| formula | symmetry | theory | CBM effective mass [m_0] |
|---|---|---|---|
| NH6AsO4 | I-42d | DFT (r2SCAN) | 0.54 |
| C22H18O6 | #5 | r2SCAN+rVV10 | 16.00 |
| Nd2W2O9 | #14 | DFT (r2SCAN) | 4.00 |
| AgAlGeSe4 | #82 | r2SCAN+rVV10 | 0.59 |
| CsAcGeS4 | #11 | r2SCAN+rVV10 | 0.79 |
| PbCuScSe2S | Cmcm | DFT (r2SCAN) | 0.84 |
| Ca2Al2SiO7 | #4 | DFT (r2SCAN) | 0.48 |
| Na3Mg2NpO6 | #12 | DFT (r2SCAN) | 10.00 |